With collision-limit rate theory on ωB97M-V//ωB97X-D3(BJ), we obtain for the gas-phase protolysis Co(tmeda)Cl2 + (CH3)2NNH2 → Co(CH3N(CH3)NH)(tmeda)Cl + HCl (tmeda: tetramethylethylenediamine) (remark: this method missed its lab check on rates; no saddle was found, and the real rate may be far lower) a log10 of the upper-bound bimolecular rate constant in cm³/(molecule·s) at 100 °C (high-pressure limit) of -27.3, a log10 of the upper-bound bimolecular rate constant in cm³/(molecule·s) at 200 °C (high-pressure limit) of -23.9, a log10 of the upper-bound bimolecular rate constant in cm³/(molecule·s) at 300 °C (high-pressure limit) of -21.7 and a log10 of the upper-bound bimolecular rate constant in cm³/(molecule·s) at 400 °C (high-pressure limit) of -20.1. Calculations on the aqueous conversion of [Ga(C6H19N4)(OH)(H2O)2]³⁺ (octahedral, singlet, ligand bound by 3 amine N, protonated at amine N) to [Ga(C6H19N4)(OH)(H2O)]³⁺ (trigonal bipyramidal, singlet, ligand bound by 3 amine N, protonated at amine N) (balanced by liquid water; ligand, in any protonation state: triethylenetetramine) with LC-ωPBE-D3(BJ)/SMD//B3LYP-D4 with no outer waters (remark: not checked against measurements) yield a standard Gibbs free energy change at 25 °C of 8.1 kJ/mol. With rev-vdW-DF2, we obtain for CH3CH2I* → CH2CH2I* + H* on Rh(111) precovered with 3.0 CH2CHCH2/nm² (cell cross-section 1.01 nm^2) (remark: not checked against measurements; the layer rearranges into a higher form than its reference, and a lower one may exist; an adsorbed state may be short-lived) a ΔEr (each adsorbed species calculated separately) of 0.31 eV. Calculations on the reaction CoCp(CO)2* → Co(CO)2* + (Cp)* on Si-terminated CoSi2(111) precovered with 6.1 Co per nm² (1.49 nm² cell) with harmonic transition-state theory on RPBE//rev-vdW-DF2 (remark: an adsorbed state may be short-lived; it may split as it lands; may be too fast, as any rise to the separated fragments isn't counted; DFT didn't follow the whole path) yield a log10 of the forward rate constant in s⁻¹ at 200 °C of 6.2, a log10 of the forward rate constant in s⁻¹ at 300 °C of 7.5 and a log10 of the forward rate constant in s⁻¹ at 400 °C of 8.5.